Relaxed structures from a DFT study of an O vacancy near the interface of nitrided SiO2 on the polar faces of 4H-SiC

They can include metastable forms and reference structures, such as a clean host or a free molecule. Learned potentials proposed many of the starting structures, and made any amorphous part.

A reaction's end (C83H4N13O61Si122, charge +1), relaxed in r2SCAN:
283
Lattice="11.0972 0 0 -0.4268 11.089 0 -0.4669 -0.38 26.8402" pbc="T T T"
C 7.991 0.713 0.546
C 2.03 2.059 0.719
C 3.311 7.295 0.731
C 0.237 7.957 0.703
C 10.137 2.95 0.793
C 6.333 6.564 0.772
N 5.012 1.386 0.92
N 7.104 3.627 0.948
C 1.224 5.064 0.866
N 8.385 8.797 0.88
N 5.414 9.568 0.87
N 2.46 10.255 0.943
N 10.553 10.98 0.897
N 4.198 4.297 0.956
N 9.259 5.837 0.992
Si 9.737 1.143 1.314
Si 5.036 7.872 1.333
Si 10.059 9.299 1.299
Si 7.114 10.02 1.264
Si 1.584 0.326 1.378
Si 6.687 1.914 1.352
Si 3.765 2.595 1.366
Si 0.77 3.338 1.433
Si 8.789 4.145 1.435
Si 5.851 4.795 1.406
Si 2.949 5.519 1.443
Si 8.06 7.092 1.396
Si 2.008 8.562 1.354
Si 4.147 10.768 1.373
Si -0.146 6.259 1.478
C 9.692 1.144 3.213
C 6.718 1.872 3.237
C 4.998 7.792 3.223
C 2.005 8.506 3.24
C 10.135 9.247 3.208
C 7.138 10.041 3.186
C 1.586 0.385 3.257
C 3.719 2.604 3.256
C 0.752 3.342 3.294
C 8.839 4.099 3.295
C 5.864 4.85 3.276
C 2.889 5.572 3.301
C -0.112 6.295 3.32
C 7.986 7.068 3.268
C 4.151 10.745 3.253
Si 6.285 0.154 3.883
Si 3.296 0.881 3.899
Si 0.307 1.613 3.893
Si 8.415 2.364 3.892
Si 5.434 3.107 3.893
Si 2.459 3.837 3.921
Si 10.554 4.569 3.929
Si 7.563 5.34 3.919
Si 4.591 6.075 3.913
Si 1.599 6.795 3.919
Si 9.697 7.548 3.908
Si 6.71 8.31 3.872
Si 3.717 9.022 3.884
Si 0.73 9.746 3.884
Si 8.847 10.497 3.851
C 6.284 0.149 5.781
C 3.298 0.884 5.789
C 0.307 1.616 5.78
C 8.419 2.361 5.782
C 5.439 3.107 5.782
C 2.454 3.843 5.799
C 10.555 4.577 5.803
C 7.563 5.334 5.798
C 4.588 6.072 5.795
C 1.595 6.799 5.803
C 9.694 7.545 5.792
C 6.704 8.292 5.774
C 3.718 9.015 5.783
C 0.734 9.744 5.777
C 8.844 10.489 5.754
Si 1.588 0.379 6.404
Si 9.697 1.119 6.398
Si 6.714 1.871 6.417
Si 3.735 2.611 6.415
Si 0.742 3.343 6.414
Si 8.839 4.093 6.41
Si 5.859 4.834 6.425
Si 2.883 5.571 6.422
Si -0.122 6.312 6.416
Si 7.986 7.058 6.423
Si 5.002 7.794 6.424
Si 2.014 8.522 6.431
Si 10.124 9.267 6.416
Si 7.136 10.009 6.41
Si 4.149 10.741 6.42
C 1.591 0.374 8.282
C 9.696 1.113 8.275
C 6.712 1.872 8.306
C 3.74 2.613 8.291
C 0.742 3.346 8.292
C 8.833 4.098 8.281
C 5.855 4.83 8.311
C 2.884 5.571 8.298
C -0.127 6.317 8.291
C 7.987 7.053 8.313
C 4.999 7.786 8.313
C 2.012 8.52 8.325
C 10.125 9.269 8.307
C 7.133 10.004 8.303
C 4.146 10.737 8.314
Si -0.111 -0.097 8.939
Si 7.992 0.638 8.938
Si 5.004 1.376 8.944
Si 2.041 2.088 8.893
Si 10.099 2.847 8.872
Si 7.137 3.602 8.94
Si 1.17 5.104 8.897
Si 9.274 5.813 8.938
Si 6.279 6.555 8.95
Si 8.418 8.781 8.944
Si 4.151 4.336 8.953
Si 3.294 7.288 8.963
Si 0.298 8.03 8.958
Si 5.427 9.504 8.951
Si 2.436 10.245 8.96
C 10.091 2.845 10.722
C -0.104 -0.089 10.845
C 7.994 0.642 10.835
C 4.998 1.374 10.838
C 2.05 2.077 10.754
C 7.144 3.605 10.835
C 1.17 5.115 10.758
C 9.277 5.809 10.84
C 6.28 6.553 10.845
C 8.42 8.787 10.838
C 4.152 4.336 10.861
C 3.285 7.279 10.87
C 0.285 8.026 10.866
C 5.42 9.492 10.851
C 2.429 10.237 10.871
Si 0.737 3.342 11.162
Si 9.714 1.152 11.444
Si 6.705 1.881 11.448
Si 8.87 4.072 11.447
Si 7.995 7.056 11.446
Si 1.594 0.402 11.509
Si 3.71 2.608 11.469
Si 5.87 4.83 11.485
Si 2.851 5.548 11.498
Si -0.116 6.284 11.497
Si 4.992 7.76 11.502
Si 1.99 8.504 11.497
Si 10.123 9.288 11.485
Si 7.125 10.007 11.461
Si 4.145 10.734 11.469
C 0.739 3.336 12.886
C 9.73 1.178 13.345
C 6.689 1.89 13.318
C 8.002 7.065 13.312
C 7.116 10.016 13.349
C 3.693 2.617 13.38
C 8.905 4.058 13.369
C 5.908 4.838 13.401
C 2.831 5.51 13.44
C 4.973 7.731 13.426
C 1.971 8.493 13.385
C 10.116 9.318 13.397
C 4.141 10.719 13.361
C 1.595 0.423 13.503
C -0.125 6.26 13.454
Si 0.363 1.846 13.911
Si 8.411 2.366 13.936
Si 2.218 3.742 13.902
Si -0.369 4.389 13.913
Si 7.664 5.338 13.935
Si 3.688 8.991 13.942
Si 6.261 0.165 13.952
Si 3.337 0.894 14.014
Si 5.428 3.133 13.995
Si 9.679 7.59 13.97
Si 6.703 8.272 13.982
Si 8.81 10.56 13.954
Si 4.558 5.971 14.066
Si 1.571 6.739 14.09
Si 0.72 9.752 14.083
C 0.74 3.307 15.208
H 6.715 8.267 15.464
O 3.641 0.972 15.641
O 8.393 2.196 15.579
O 7.943 5.462 15.555
O 3.49 8.952 15.568
O 8.564 10.741 15.594
N 6.308 0.41 15.699
O 4.567 5.69 15.712
N 9.502 7.782 15.688
N 5.382 3.106 15.761
N 0.734 9.436 15.838
N 1.634 6.803 15.874
Si 7.93 0.756 16.199
Si 5.063 1.465 16.295
H 0.725 3.281 16.297
Si 2.135 8.445 16.301
Si 8.986 6.322 16.443
Si 5.018 4.496 16.738
O 10.358 5.446 16.709
Si -0.624 8.782 16.716
Si 0.61 6.261 17.18
O 6.128 5.152 17.743
O 0.025 7.685 17.744
O 7.923 0.863 17.783
O 3.91 3.932 17.832
O 8.239 6.751 17.787
O 2.589 8.419 17.834
O 4.906 1.511 17.915
O 9.753 9.691 17.853
Si 6.881 6.333 18.54
O 1.151 5.654 18.614
Si 3.99 2.586 18.738
O 5.958 7.658 18.703
O 0.269 0.658 18.858
O 2.51 1.99 18.979
Si 9.998 10.474 19.237
Si 7.614 0.377 19.277
O 6.027 10.326 19.338
Si 2.461 8.852 19.364
O 2.066 10.419 19.388
Si 1.718 0.74 19.581
Si 5.526 8.823 19.74
O 8.993 -0.232 19.823
O 7.433 5.81 19.971
Si 0.683 6.376 20.022
O 3.939 8.768 20.008
O 7.375 1.722 20.146
O 1.426 7.836 20.112
O 4.629 2.801 20.206
O 10.143 6.201 20.168
O -0.39 9.806 20.579
Si 8.803 5.492 20.767
O 8.916 3.865 20.89
O 1.428 0.857 21.191
O 6.202 8.421 21.152
Si 7.904 2.676 21.35
O 1.218 5.643 21.384
Si 5.128 2.573 21.71
Si 0.214 10.666 21.836
O 6.533 3.362 21.929
O 5.432 1.037 22.142
O 7.658 10.308 22.21
O 8.562 6.072 22.267
O 8.616 1.774 22.496
Si 6.583 9.159 22.514
O 3.97 3.086 22.72
O 10.545 0.042 22.804
O 1.269 9.883 22.8
Si 8.982 0.284 23.021
Si 1.305 5.757 22.979
O 5.309 9.795 23.271
Si 5.283 0.229 23.538
O 1.809 4.331 23.537
O 2.419 6.843 23.454
O 7.181 8.039 23.485
Si 7.809 6.586 23.56
O -0.058 6.147 23.738
O 3.72 0.222 23.874
O 6.576 5.527 23.94
Si 3.121 3.546 23.989
Si 2.039 10.349 24.151
Si 5.156 5.771 24.527
O 8.623 -0.006 24.59
O 4.638 7.254 24.625
O 6.146 0.875 24.766
O 4.186 4.575 24.758
Si 2.994 7.511 24.797
O 8.719 6.623 24.861
O 2.621 9.044 24.905
O 1.498 0.086 25.136
O 2.632 2.464 25.052
Si 10.196 6.057 25.122
O -0.056 2.143 25.203
O 8.276 2.369 25.335
O 9.988 4.471 25.429
Si 7.605 0.867 25.518
Si 1.399 1.605 25.7
Si 9.738 2.909 25.818
O 2.643 6.683 26.133
O -0.192 7.139 26.13
H 5.991 6.193 26.506
H 0.809 4.68 26.616

A reaction's end (C83H4N13O61Si122, charge +1), relaxed in r2SCAN:
283
Lattice="11.0972 0 0 -0.4268 11.089 0 -0.4669 -0.38 26.8402" pbc="T T T"
C 7.979 0.714 0.526
C 6.261 6.492 0.532
C 2.018 2.054 0.715
C 3.277 7.288 0.7
C 0.228 7.952 0.696
C 10.131 2.948 0.758
C 1.198 5.056 0.846
N 8.353 8.783 0.828
N 5.396 9.554 0.847
N 4.993 1.373 0.907
N 7.083 3.608 0.918
N 9.232 5.819 0.942
N 2.438 10.244 0.93
N 10.533 10.97 0.872
N 4.162 4.275 0.967
Si 7.093 10.011 1.231
Si 9.726 1.138 1.29
Si 6.668 1.9 1.335
Si 8 7.06 1.274
Si 5.011 7.846 1.272
Si 1.988 8.555 1.35
Si 10.034 9.287 1.269
Si 1.565 0.319 1.355
Si 3.743 2.579 1.367
Si 0.756 3.33 1.42
Si 8.771 4.13 1.403
Si 5.82 4.773 1.369
Si 2.921 5.51 1.428
Si 4.127 10.753 1.354
Si -0.174 6.25 1.452
C 1.565 0.375 3.239
C 9.676 1.139 3.191
C 6.7 1.863 3.22
C 5.843 4.841 3.242
C 7.941 7.049 3.182
C 4.982 7.774 3.175
C 1.985 8.498 3.23
C 10.109 9.237 3.179
C 7.12 10.033 3.157
C 4.132 10.733 3.236
C 3.7 2.589 3.252
C 0.733 3.334 3.28
C 8.819 4.089 3.265
C 2.864 5.564 3.285
C -0.14 6.284 3.295
Si 6.688 8.297 3.828
Si 8.827 10.49 3.826
Si 6.267 0.144 3.862
Si 3.276 0.867 3.887
Si 0.29 1.605 3.877
Si 8.397 2.356 3.872
Si 5.416 3.097 3.874
Si 2.44 3.828 3.908
Si 10.533 4.56 3.909
Si 7.54 5.333 3.881
Si 4.571 6.065 3.886
Si 1.573 6.787 3.901
Si 9.658 7.535 3.859
Si 3.701 9.009 3.858
Si 0.706 9.737 3.865
C 6.686 8.284 5.74
C 8.825 10.484 5.732
C 6.266 0.142 5.763
C 3.28 0.874 5.777
C 0.29 1.609 5.765
C 8.402 2.355 5.763
C 5.423 3.102 5.764
C 2.436 3.836 5.786
C 10.536 4.57 5.784
C 7.545 5.329 5.768
C 4.569 6.065 5.772
C 1.573 6.792 5.786
C 9.666 7.537 5.755
C 3.703 9.005 5.762
C 0.713 9.737 5.76
Si 1.57 0.372 6.391
Si 9.679 1.113 6.382
Si 6.697 1.865 6.401
Si 3.719 2.604 6.401
Si 0.724 3.338 6.4
Si 8.82 4.089 6.39
Si 5.842 4.829 6.405
Si 2.865 5.566 6.406
Si -0.145 6.307 6.394
Si 7.965 7.052 6.398
Si 4.987 7.786 6.403
Si 1.996 8.515 6.413
Si 10.102 9.258 6.392
Si 7.119 10.001 6.389
Si 4.133 10.732 6.404
C 1.575 0.369 8.271
C 9.679 1.109 8.261
C 6.696 1.868 8.292
C 3.725 2.609 8.28
C 0.726 3.343 8.28
C 8.816 4.095 8.265
C 5.839 4.827 8.296
C 2.869 5.568 8.285
C -0.145 6.315 8.273
C 7.971 7.049 8.294
C 4.985 7.782 8.297
C 1.997 8.517 8.311
C 10.108 9.263 8.29
C 7.117 9.998 8.286
C 4.131 10.732 8.301
Si -0.127 -0.101 8.926
Si 7.976 0.634 8.924
Si 4.989 1.372 8.934
Si 2.026 2.085 8.882
Si 10.083 2.844 8.859
Si 7.121 3.598 8.928
Si 4.136 4.333 8.942
Si 1.154 5.103 8.884
Si 9.257 5.811 8.924
Si 6.264 6.552 8.937
Si 0.282 8.028 8.944
Si 8.402 8.777 8.93
Si 5.412 9.5 8.94
Si 2.421 10.241 8.95
Si 3.28 7.285 8.951
C 2.038 2.076 10.746
C 10.078 2.844 10.71
C 1.158 5.116 10.749
C -0.117 -0.09 10.835
C 7.979 0.641 10.825
C 4.985 1.373 10.832
C 7.129 3.605 10.826
C 9.264 5.81 10.829
C 6.268 6.553 10.836
C 8.406 8.787 10.828
C 5.406 9.492 10.844
C 4.139 4.336 10.856
C 3.272 7.279 10.862
C 0.272 8.026 10.857
C 2.417 10.236 10.865
Si 0.725 3.343 11.153
Si 9.701 1.151 11.434
Si 6.692 1.88 11.443
Si 8.857 4.072 11.436
Si 7.983 7.056 11.439
Si 1.583 0.402 11.503
Si 3.697 2.607 11.466
Si 5.858 4.83 11.481
Si 2.838 5.55 11.495
Si -0.128 6.286 11.49
Si 4.979 7.76 11.495
Si 1.977 8.503 11.492
Si 10.11 9.288 11.476
Si 7.111 10.008 11.456
Si 4.133 10.735 11.467
C 0.73 3.338 12.878
C 9.719 1.18 13.335
C 6.677 1.894 13.318
C 7.994 7.069 13.309
C 7.104 10.021 13.348
C 3.684 2.62 13.382
C 8.895 4.061 13.359
C 5.9 4.842 13.402
C 2.822 5.513 13.445
C 4.962 7.733 13.422
C 1.961 8.495 13.384
C 10.106 9.322 13.392
C 4.131 10.723 13.364
C 1.588 0.426 13.503
C -0.134 6.264 13.454
Si 0.352 1.848 13.903
Si 8.402 2.369 13.929
Si 2.207 3.744 13.899
Si -0.38 4.391 13.905
Si 7.661 5.342 13.933
Si 3.678 8.994 13.941
Si 8.799 10.564 13.949
Si 6.249 0.171 13.96
Si 3.33 0.899 14.026
Si 5.417 3.139 14.001
Si 9.671 7.596 13.97
Si 6.693 8.275 13.978
Si 4.552 5.975 14.071
Si 1.561 6.742 14.101
Si 0.71 9.756 14.081
C 0.726 3.307 15.201
H 6.706 8.268 15.46
O 8.389 2.203 15.573
O 7.96 5.465 15.552
O 3.483 8.957 15.569
O 8.555 10.747 15.591
N 6.299 0.425 15.713
O 3.641 0.985 15.658
O 4.578 5.704 15.722
N 9.504 7.79 15.691
N 5.372 3.12 15.77
N 0.727 9.446 15.837
N 1.629 6.814 15.892
Si 7.926 0.766 16.2
Si 5.058 1.485 16.322
H 0.708 3.281 16.29
Si 2.127 8.46 16.306
Si 9.005 6.323 16.442
O 10.377 5.451 16.722
Si -0.628 8.798 16.726
Si 5.032 4.514 16.753
Si 0.611 6.28 17.214
O 6.165 5.154 17.749
O 7.934 0.877 17.786
O 8.279 6.744 17.8
O 0.015 7.704 17.761
O 2.569 8.457 17.843
O 3.941 3.969 17.876
O 9.77 9.726 17.868
O 4.929 1.559 17.954
Si 6.927 6.324 18.555
O 1.137 5.676 18.661
O 6.01 7.652 18.713
Si 4.039 2.64 18.81
O 0.335 0.671 18.878
O 2.572 2.02 19.075
Si 7.643 0.399 19.285
Si 10.038 10.505 19.255
Si 2.486 8.868 19.383
O 6.079 10.325 19.355
O 2.121 10.44 19.448
Si 1.768 0.759 19.635
Si 5.565 8.82 19.739
O 9.041 -0.161 19.842
O 7.496 5.794 19.983
O 3.978 8.76 19.986
Si 0.739 6.379 20.101
O 1.453 7.855 20.14
O 7.377 1.748 20.153
O 4.665 2.917 20.29
O 10.197 6.208 20.338
O -0.363 9.822 20.598
Si 8.833 5.462 20.827
O 8.99 3.836 20.903
O 1.448 0.864 21.238
O 6.224 8.408 21.154
Si 7.968 2.657 21.362
O 1.365 5.659 21.433
Si 5.192 2.677 21.792
Si 0.254 10.654 21.871
O 6.646 3.407 22.007
O 5.466 1.115 22.139
O 7.74 10.209 22.241
O 8.438 5.927 22.355
O 8.653 1.71 22.481
Si 6.582 9.138 22.523
O 1.316 9.87 22.826
O 10.589 0.005 22.855
O 4.204 3.247 22.933
Si 9.022 0.23 23.037
Si 1.505 5.847 23.028
O 5.331 9.848 23.24
O 2.572 7 23.439
Si 5.305 0.281 23.518
O 7.07 7.975 23.515
Si 7.83 6.606 23.642
O 2.074 4.503 23.701
O 0.084 6.175 23.735
O 3.742 0.281 23.829
H 6.543 4.674 23.901
Si 3.363 3.713 24.228
Si 2.101 10.371 24.162
O 6.65 5.535 24.356
O 8.631 -0.019 24.604
O 6.167 0.917 24.751
O 8.863 6.785 24.819
Si 3.148 7.569 24.832
O 4.761 7.277 24.919
O 2.748 9.112 24.939
O 1.559 0.145 25.12
O 2.731 2.539 25.132
O 4.419 4.627 25.107
Si 10.295 6.095 25.085
O 0.012 2.222 25.183
O 8.31 2.383 25.289
O 9.962 4.516 25.367
Si 7.621 0.885 25.508
Si 5.336 5.893 25.535
Si 1.465 1.664 25.689
Si 9.771 2.942 25.783
O 2.589 6.711 26.102
O -0.13 7.147 26.135
H 0.797 4.668 26.596

A reaction's end (C83H4N13O61Si122, charge +1), relaxed in r2SCAN:
283
Lattice="11.0972 0 0 -0.4268 11.089 0 -0.4669 -0.38 26.8402" pbc="T T T"
C 7.983 0.709 0.524
C 6.266 6.494 0.558
C 2.023 2.054 0.716
C 3.259 7.301 0.71
C 0.246 7.956 0.743
C 10.134 2.948 0.755
C 1.198 5.051 0.839
N 8.36 8.781 0.83
N 5.399 9.555 0.847
N 4.996 1.371 0.911
N 7.086 3.607 0.924
N 9.237 5.817 0.941
N 2.441 10.242 0.939
N 10.537 10.969 0.869
N 4.166 4.273 0.976
Si 5.027 7.838 1.248
Si 7.096 10.012 1.229
Si 9.723 1.139 1.286
Si 6.673 1.9 1.332
Si 7.991 7.053 1.278
Si 10.023 9.3 1.264
Si 1.567 0.325 1.357
Si 3.748 2.578 1.371
Si 0.757 3.321 1.421
Si 8.769 4.125 1.399
Si 5.827 4.783 1.37
Si 2.927 5.497 1.419
Si 2.01 8.578 1.405
Si 4.139 10.755 1.358
Si -0.183 6.229 1.459
C 1.567 0.375 3.24
C 9.679 1.137 3.188
C 6.703 1.861 3.219
C 5.845 4.837 3.246
C 7.946 7.047 3.186
C 4.975 7.773 3.164
C 10.116 9.232 3.174
C 7.122 10.03 3.155
C 4.135 10.732 3.239
C 3.704 2.587 3.254
C 0.736 3.333 3.28
C 8.822 4.087 3.264
C 2.865 5.566 3.276
C -0.136 6.283 3.295
C 1.986 8.5 3.256
Si 6.688 8.293 3.824
Si 8.827 10.489 3.824
Si 6.271 0.143 3.864
Si 3.28 0.867 3.891
Si 0.291 1.604 3.879
Si 8.399 2.354 3.872
Si 5.42 3.096 3.877
Si 2.444 3.826 3.908
Si 10.533 4.556 3.911
Si 7.541 5.33 3.883
Si 4.574 6.063 3.883
Si 1.576 6.782 3.909
Si 9.658 7.532 3.863
Si 3.712 9.009 3.868
Si 0.705 9.742 3.876
C 6.687 8.281 5.737
C 8.829 10.481 5.73
C 6.27 0.14 5.763
C 3.283 0.872 5.779
C 0.293 1.608 5.766
C 8.405 2.353 5.763
C 5.426 3.099 5.766
C 2.439 3.836 5.785
C 10.539 4.569 5.785
C 7.548 5.327 5.769
C 4.571 6.064 5.77
C 1.576 6.789 5.788
C 9.671 7.536 5.756
C 3.707 9.004 5.766
C 0.715 9.737 5.764
Si 1.573 0.372 6.396
Si 9.682 1.111 6.383
Si 6.7 1.863 6.403
Si 3.722 2.602 6.403
Si 0.727 3.337 6.402
Si 8.822 4.087 6.392
Si 5.845 4.827 6.407
Si 2.869 5.564 6.409
Si -0.143 6.305 6.398
Si 7.967 7.05 6.399
Si 4.99 7.783 6.406
Si 2 8.514 6.417
Si 10.104 9.256 6.397
Si 7.121 9.998 6.388
Si 4.136 10.731 6.408
C 1.579 0.368 8.273
C 9.683 1.107 8.261
C 6.7 1.866 8.293
C 3.729 2.607 8.281
C 0.73 3.341 8.28
C 8.82 4.093 8.265
C 5.843 4.825 8.296
C 2.873 5.566 8.286
C -0.141 6.313 8.274
C 7.974 7.048 8.294
C 4.988 7.78 8.298
C 2 8.515 8.312
C 10.111 9.261 8.291
C 7.121 9.996 8.284
C 4.135 10.731 8.303
Si -0.123 -0.103 8.928
Si 7.98 0.632 8.926
Si 4.992 1.37 8.936
Si 2.03 2.083 8.886
Si 10.087 2.842 8.861
Si 7.125 3.597 8.93
Si 4.14 4.331 8.945
Si 1.158 5.101 8.887
Si 9.261 5.809 8.926
Si 6.267 6.55 8.939
Si 0.285 8.025 8.946
Si 8.405 8.775 8.932
Si 5.415 9.498 8.941
Si 3.284 7.283 8.954
Si 2.425 10.239 8.953
C 2.042 2.074 10.747
C 10.083 2.842 10.711
C -0.113 -0.092 10.835
C 7.983 0.639 10.825
C 4.989 1.372 10.833
C 7.134 3.603 10.826
C 1.163 5.114 10.75
C 9.268 5.808 10.83
C 6.272 6.55 10.836
C 8.41 8.785 10.828
C 5.41 9.49 10.844
C 4.144 4.334 10.857
C 3.277 7.276 10.863
C 0.276 8.023 10.857
C 2.421 10.234 10.866
Si 0.729 3.341 11.155
Si 9.705 1.15 11.435
Si 6.696 1.879 11.446
Si 8.862 4.071 11.439
Si 7.987 7.054 11.44
Si 1.588 0.4 11.506
Si 3.702 2.606 11.47
Si 5.863 4.828 11.484
Si 2.844 5.547 11.499
Si -0.124 6.283 11.492
Si 4.983 7.757 11.498
Si 1.981 8.501 11.494
Si 10.114 9.286 11.478
Si 7.115 10.006 11.457
Si 4.137 10.733 11.47
C 0.735 3.336 12.88
C 9.724 1.178 13.334
C 6.682 1.893 13.319
C 7.998 7.067 13.308
C 7.108 10.019 13.346
C 3.689 2.618 13.384
C 8.9 4.059 13.361
C 5.905 4.84 13.402
C 2.828 5.511 13.448
C 4.967 7.731 13.423
C 1.966 8.491 13.383
C 10.111 9.318 13.39
C 4.135 10.721 13.365
C 1.593 0.424 13.504
C -0.129 6.261 13.453
Si 0.357 1.845 13.905
Si 8.407 2.366 13.931
Si 2.212 3.742 13.902
Si -0.375 4.389 13.908
Si 7.664 5.34 13.935
Si 3.682 8.991 13.942
Si 8.804 10.561 13.947
Si 6.253 0.17 13.962
Si 3.336 0.898 14.03
Si 5.423 3.138 14.007
Si 9.674 7.592 13.971
Si 6.698 8.273 13.979
Si 4.56 5.973 14.078
Si 1.566 6.738 14.103
Si 0.715 9.752 14.081
C 0.731 3.304 15.202
H 6.711 8.268 15.46
O 8.397 2.199 15.572
O 7.957 5.464 15.554
O 3.486 8.953 15.568
O 8.56 10.742 15.585
N 6.304 0.425 15.712
O 3.649 0.987 15.659
O 4.594 5.705 15.728
N 9.503 7.785 15.689
N 5.383 3.123 15.775
N 0.731 9.439 15.833
N 1.633 6.807 15.891
Si 7.933 0.761 16.2
Si 5.066 1.488 16.328
H 0.712 3.277 16.291
Si 2.131 8.453 16.308
Si 9.004 6.319 16.446
O 10.379 5.447 16.708
Si -0.627 8.792 16.72
Si 5.05 4.518 16.768
Si 0.609 6.275 17.212
O 7.948 0.862 17.782
O 6.178 5.157 17.77
O 8.29 6.735 17.808
O 0.017 7.7 17.755
O 2.576 8.442 17.842
O 3.95 3.971 17.88
O 9.768 9.72 17.853
O 4.937 1.563 17.957
Si 6.942 6.327 18.584
O 1.12 5.673 18.662
O 6.021 7.658 18.715
Si 4.036 2.639 18.814
O 0.329 0.665 18.857
O 2.562 2.017 19.035
Si 10.039 10.496 19.241
Si 7.653 0.394 19.285
Si 2.492 8.868 19.379
O 6.078 10.331 19.354
O 2.118 10.439 19.425
Si 1.764 0.758 19.609
Si 5.573 8.824 19.744
O 9.043 -0.191 19.836
O 7.513 5.83 20.019
O 3.982 8.766 19.983
O 7.424 1.756 20.132
Si 0.734 6.384 20.102
O 1.458 7.857 20.139
O 4.627 2.901 20.304
O 10.207 6.231 20.395
O -0.354 9.816 20.581
O 9.015 3.866 20.924
Si 8.829 5.494 20.903
O 1.444 0.87 21.213
O 6.227 8.409 21.157
Si 7.981 2.682 21.349
O 1.413 5.647 21.405
Si 5.215 2.695 21.795
Si 0.246 10.664 21.848
O 6.653 3.43 21.924
O 5.505 1.129 22.134
O 7.707 10.248 22.225
O 8.444 5.948 22.427
O 8.656 1.734 22.482
Si 6.588 9.137 22.528
O 10.581 0.013 22.831
O 1.312 9.889 22.81
Si 9.013 0.247 23.018
O 4.241 3.236 22.962
Si 1.576 5.825 22.988
O 5.312 9.842 23.227
O 2.614 7.003 23.42
Si 5.316 0.285 23.497
O 7.103 8.012 23.528
O 2.115 4.493 23.686
O 0.161 6.161 23.721
Si 7.761 6.582 23.736
O 3.746 0.314 23.797
Si 2.108 10.409 24.127
Si 3.418 3.732 24.249
O 6.708 5.634 24.527
O 8.643 -0.021 24.593
O 6.165 0.888 24.759
O 8.944 6.878 24.804
Si 3.178 7.612 24.797
O 2.747 9.142 24.901
Si 10.27 6.039 24.97
O 1.574 0.164 25.112
O 4.73 7.302 25.05
O 0.028 2.237 25.186
O 2.751 2.563 25.155
O 4.373 4.698 25.156
O 8.315 2.363 25.296
O 9.953 4.505 25.342
Si 7.622 0.869 25.496
Si 5.442 5.888 25.504
Si 1.486 1.681 25.684
Si 9.767 2.921 25.773
H 1.054 6.97 26.024
O 2.413 6.839 26.083
O -0.007 7.104 26.095
H 0.778 4.625 26.589
